DFT results

A W-for-Hf substitution in ordered Hf0.5Zr0.5O2 [Pc] (polar o-phase, layer-ordered Hf/Zr (alternating (001) planes), q = 0, S = 1 state, quasi-C1 symmetry) was studied in DD-PBE0 on HSE06 geometries, where its total spin population on the Hf atoms equals 0.03 electrons, its total spin population on the O atoms equals 0.42 electrons, its total spin population on the W atoms equals 1.50 electrons and its total spin population on the Zr atoms equals 0.05 electrons.